Simulation summary

Formula & Symmetry & System & Method & Remark & Result \\
\hline
rock-salt magnesium monoxide & - & potassium on the magnesium site & DD-RSH-CAM & the host's gap may be too wide; this method missed its lab check & (+1/0) CTL above the VBM 1.52 eV; (+1/0) CTL below the CBM 7.00 eV \\
a single Nb adatom on Ta(110) & - & - & transition-state theory on PBEsol with r²SCAN+rVV10's prefactor & the same calculation in r2SCAN+rVV10 missed its lab check on barriers; functionals disagree on its spin & rate constant k_hop(25 °C) per path, easiest direction 78000 s⁻¹; rate constant k_hop(100 °C) per path, easiest direction 2.5e+06 s⁻¹; rate constant k_hop(250 °C) per path, easiest direction 1.3e+08 s⁻¹; rate constant k_hop(400 °C) per path, easiest direction 1.2e+09 s⁻¹ \\
interfacial Ge in the Mo(110)/N-TiN(111) coincidence interface (N-terminated TiN) & - & interfacial solute density of one atom per 0.98 nm², 14:13 surface cells in coincidence at 0.8°, TiN side strained by 0.2% and -2.7% & DFT-PBEsol & the same calculation in r2SCAN missed its lab check; an idealized interface, with no sites tried inside the TiN; the fracture surfaces are metastable & Δ(2γ_int) per solute atom in the Rice-Wang model, solute on the Mo fracture surface (negative = embrittling) -1.68 eV \\
titanium monoaluminide & P4/mmm & L1₀ structure, [110] tensile loading, all other stress components relaxed & DFT (r2SCAN) & past the first instability in r2SCAN & energy relative to the unstrained structure at 7.5% tensile strain 37.0 meV per atom; energy relative to the unstrained structure at 10% tensile strain 59.3 meV per atom; energy relative to the unstrained structure at 12.5% tensile strain 83.6 meV per atom; energy relative to the unstrained structure at 13.9% tensile strain 98.0 meV per atom; energy relative to the unstrained structure at 15% tensile strain 108.6 meV per atom; energy relative to the unstrained structure at 15.6% tensile strain 114.6 meV per atom \\
monoclinic hafnium(IV) oxide & - & lutetium-titanium pair (Lu_Hf–Ti_Hf), charge +1, spin 1, about C1 symmetry, nucleus: Hf with 7 O at 2.03 to 2.21 Å, 4.46 Å from the atom with the most spin & hybrid DFT (HSE06) & hardly checked against measurements for such a metal; the isotropic part lacks core polarization & ¹⁷⁷Hf A-tensor eigenvalue of smallest magnitude -8.43 MHz; ¹⁷⁷Hf HFC principal value A_ii (second largest in magnitude) -9.73 MHz; hafnium-177 hyperfine interaction tensor eigenvalue farthest from zero -10.6 MHz \\
wurtzite AlN & P63mc & Sc on Al's site next to interstitial N, charge +2, spin 1/2, about Cs symmetry, nucleus: N with 4 Al at 1.84 to 1.91 Å, 3.02 Å from the atom with the most spin, mean of 2 alike & PBEsol on HSE06 geometries & - & a_iso(¹⁴N) 2.05 MHz; ¹⁴N anisotropic hyperfine constant b (A∥ = a + 2b) 1.07 MHz; site spin magnetisation (Voronoi-cell integration) 0.019 electrons \\
gas-phase abstraction Ti(N(CH3)2)2Cl2 + OH → Ti(CH3NCH2)(N(CH3)2)Cl2 + H2O & - & - & ωB97X-D3(BJ) & - & length of the reacting C–H bond in the first reactant 1.11 Å; C–H Mayer bond order in the first reactant (reacting bond) 0.95; Ti Hirshfeld charge (first reactant) 0.45 e; Hirshfeld charge q(C) at the first reactant's reaction site -0.05 e \\
product complex (PC) for the ligand exchange TaHI4(g) + AlH3(g) → TaH2I3(g) + AlH2I(g) & - & singlet spin state & ωB97X-D3(BJ) & - & r(Al–I) for the bond made in the reaction 2.48 Å; Al–I Mayer BO (bond made in the reaction) 1.12 \\
single Pb adatom on the Cu(111) surface & - & - & r²SCAN+rVV10 & this method missed its lab check on metal adatoms & adatom adsorption energy, E_ads = E(slab+atom) − E(slab) − E(atom) -3.391 eV \\
inward migration of atomic oxygen at the (10-10) surface of ruthenium & - & most weakly bound atom of a 4.3 atoms/nm² O adlayer (3 per cell), the rest remaining adsorbed, from its most stable subsurface site within 2.15 Å of the surface to its most stable site at a depth of 2.15–4.3 Å & BEEF-vdW on rescaled rev-vdW-DF2 geometries & not checked against measurements; not the effective barrier, as the route passes a lower minimum that would trap the atom & energy of the saddle point relative to the starting site, without zero-point energy 1.92 eV \\
alpha-aluminum(III) oxide & R-3c & vanadium on the aluminum site, direction-averaged, q = +2, n_def = 1e20 cm⁻³, carrier-phonon scattering not included & PBEsol (partly with r²SCAN force constants) + T-matrix and Boltzmann transport & the same calculation in r2SCAN missed its lab check on dopants that give free carriers; the defect's scattering is probably a little low & κ_ph at T = 200 K 51.3 W m⁻¹ K⁻¹; κ_ph at T = 400 K 21.8 W m⁻¹ K⁻¹; κ_ph at T = 600 K 14.5 W m⁻¹ K⁻¹ \\
thermal ALD of TiSi2 on Si/Ti-terminated C54-TiSi2(131) (axes a < b < c) from TiCpCl3, then Si3H8 & - & doses: 10 Pa for 2 s then 100 Pa for 10 s, with 5 s purges & a mean-field microkinetic model on optB88-vdW//rev-vdW-DF2 (worse than guessing on published processes) & this model missed its lab check; the model has no sink for the precursor's carbon, so any that stays limits growth; saturation is unsure, as dense layers rebuild the surface; no growth of TiSi2, with solid SiC favoured; that may be false, as this functional puts deposition too far uphill & net Si GPC at 100 °C 0.00 atoms/nm²; net Ti GPC at 100 °C 0.00 atoms/nm²; net Si GPC at 200 °C 0.00 atoms/nm²; net Ti GPC at 200 °C 0.00 atoms/nm²; net Si GPC at 300 °C 0.00 atoms/nm²; net Ti GPC at 300 °C 0.00 atoms/nm² \\